Simulation summary

Within PBEsol, rhombohedral Ca2AuN (space group No. 160) is found to have a ΔEf of -0.8 eV atom⁻¹. orthorhombic Al2PAs (space group No. 26) was studied in PBEsol, where its ΔEf equals -0.5 eV atom⁻¹. hexagonal Zr3NiAuCuAl3 (space group No. 174) was studied in SCAN (remark: doubtful: it includes the strain energy of another functional's geometry), where its ΔEf equals -0.8 eV atom⁻¹. Cd2HgZnTe4 (space group R3m) was studied in r2SCAN, where its ΔEf equals -0.5 eV atom⁻¹. tetragonal TaSn2 (space group No. 140) was studied in RPA@r2SCAN, where its ΔEf equals -0.1 eV atom⁻¹. cubic Ti3Mo5 (space group No. 229) was studied in HSE06 (remark: doubtful: it includes the strain energy of another functional's geometry), where its ΔEf equals 0.0 eV atom⁻¹. tetragonal GeSbO2I (space group No. 107) was studied in HSE06, where its ΔEf equals -0.9 eV atom⁻¹. orthorhombic HfVGa (space group No. 74) was studied in PET-MAD-S 1.6 (machine-learned potential), where its ΔEf equals -0.3 eV atom⁻¹. Within optB88-vdW, tetragonal AuCuInGaTe4 (space group No. 82) is found to have a ΔEf of -0.2 eV atom⁻¹. Within PBEsol, cubic Fr2TlScCl6 (space group No. 225) is found to have a ΔEf of -1.9 eV atom⁻¹. Within mBEEF, tetragonal AuAg2In (space group No. 139) is found to have a ΔEf of -0.1 eV atom⁻¹. Within r2SCAN, monoclinic ZrScRh10 (space group No. 12) is found to have a ΔEf of -0.4 eV atom⁻¹. Within PBEsol, orthorhombic La4Ga2Al4SnGe (space group No. 44) is found to have a ΔEf of -0.6 eV atom⁻¹. Within r2SCAN, tetragonal Ti2MoAl (space group No. 131) is found to have a ΔEf of -0.2 eV atom⁻¹. Within rev-vdW-DF2, rhombohedral Mg2Pb3S5 (space group No. 166) is found to have a ΔEf of -1.0 eV atom⁻¹. orthorhombic Ta3MoSnP3 (space group No. 38) was studied in PBEsol, where its ΔEf equals -0.6 eV atom⁻¹. Within LDA, tetragonal SnZnO2 (space group No. 141) (remark: doubtful: it includes the strain energy of another functional's geometry) is found to have a ΔEf of -1.2 eV atom⁻¹. Within PET-OMat-S (machine-learned potential), Hf3TiSn8 (space group P422) is found to have a ΔEf of -0.2 eV atom⁻¹. hexagonal Nb6CN5 (space group No. 187) was studied in optB88-vdW, where its ΔEf equals -1.2 eV atom⁻¹. Within PBEsol, tetragonal SrBe2PAs (space group No. 107) is found to have a ΔEf of -0.7 eV atom⁻¹. Ti3Pt4 (space group I4/mmm) was studied in MACE-MPA-0 (machine-learned potential), where its ΔEf equals -0.8 eV atom⁻¹. Within PBEsol, tetragonal SrScPd2Al (space group No. 119) is found to have a ΔEf of -0.7 eV atom⁻¹. Within PBEsol, tetragonal LuScSe2 (space group No. 123) is found to have a ΔEf of -1.6 eV atom⁻¹. Within r2SCAN+D3(BJ), Mg3Zn3S5Se (space group P3m1) (remark: doubtful: it includes the strain energy of another functional's geometry) is found to have a ΔEf of -1.3 eV atom⁻¹.